Calculated properties

At the r2SCAN molecular dynamics level, the recoil ejection of Al from the surface of initially bare Al(111), then modified (added O: 14.5 per nm²) (kick along the outward normal to the Al atom, which has 9 Al-Al and 3 Al-O bonds to the surface and lies 0.72 Å below the highest atom, 0.83 nm² cell at 0 K, one trajectory after a recoil of 10.19 eV) shows a force on aluminum directed back towards the surface at 53.35 fs of 1.60 eV/Å, a force on aluminum directed back towards the surface at 64.4 fs of 1.87 eV/Å, a force on aluminum directed back towards the surface at 81 fs of 1.22 eV/Å and a force on aluminum directed back towards the surface at 102 fs of 0.36 eV/Å.